Computed values

- Ti3WRu4 in R-3m: DFT (PBEsol) ΔEf -0.48 eV/atom
- MgCd2Se3 in Imm2: HSE06 hybrid DFT cell length a 4.305 Å, unit-cell parameter b 12.89 Å, unit-cell parameter c 6.067 Å, mass per unit volume 4.794 g/cm³, ⟨dNN⟩ 2.602 Å, shortest interatomic distance 2.572 Å
- vanadyl molybdate in #8: MACE-MPA-0 (machine-learned potential) polycrystalline shear modulus in the Voigt-Reuss-Hill approximation 42.88 GPa, Young's modulus (Voigt–Reuss–Hill average) 110.8 GPa, νH 0.292, polycrystalline longitudinal sound velocity 5.942 km/s, transverse sound velocity vt of the polycrystalline aggregate 3.221 km/s, Debye temperature derived from elastic moduli 454.8 K
- K2NaTiOF5 in I4mm: HSE06 hybrid DFT calculated band gap 6.28 eV
- Y4N2S2Se in #12, neutral Se_S center, pure-element reservoirs, 27-atom supercell: r2SCAN meta-GGA defect formation enthalpy ΔHf 0.40 eV
- Ba3NF3 in #11, Se_N center, 1 of 4 replaced: DFT-LDA (remark: doubtful: it includes the strain energy of another functional's geometry) energy of substitution -0.97 eV
- (0001)-oriented Ca3Sn surface in #194, 8.3 Å thick film: optB88-vdW density of states N(E) averaged over approximately EF ± 0.2 eV 0.555 states/eV per atom
- mitrofanovite Pt3Te4 in #166, N_Te center (site 2 of 2), 1 of 16 replaced: r²SCAN-L density of states N(E) averaged over approximately EF ± 0.4 eV 0.377 states/eV per atom
- (110)-oriented Cd2ZnSSe2 surface in #36, 18.6 Å thick film: HSE06 hybrid DFT electron affinity (EA) 4.40 eV
- K4CdCl6 in R-3c, neutral Cd-on-K antisite (8-fold site), 44-atom cell, from the pure elements: r²SCAN+rVV10 defect formation enthalpy ΔHf 3.91 eV
- MnPtSe4 in C2/m, sheet, 2 layers: TM (remark: not the ground state) VBM depth below vacuum 5.21 eV
- Cd3ZnS4 in #160, Hg_Zn center, 1 of 4 replaced: r2SCAN meta-GGA cell length a 4.088 Å, unit-cell parameter c 40.25 Å, avg. dopant–NN distance (4 neighbors) 2.584 Å, relative change in volume per atom 1.635 %
- Cd8Se3Te5 in #8, neutral V_Cd center (site 4 of 5), 32-atom supercell: MGGAC (remark: doubtful: the moment doesn't fit the electron count, so bands are partly filled on this k-mesh) net magnetic moment of the simulation cell (spin only) 1.511 μB, largest on-site spin moment 0.325 μB
- Sc5Ru4Ga in P4/mmm, Cd substituting for Ga, 1 in 4: DFT (PBEsol) (remark: doubtful) energy of substitution 0.68 eV
- La3Pt2NiIn3 in #157: SG4 density of states N(E) averaged over approximately EF ± 0.4 eV 0.681 states/eV per atom
- Pd6CoAl2 in #69: SOGGA density of states N(E) averaged over approximately EF ± 0.4 eV 0.786 states/eV per atom, spin polarization ratio near the Fermi energy -55.54 %, largest on-site spin moment 1.834 μB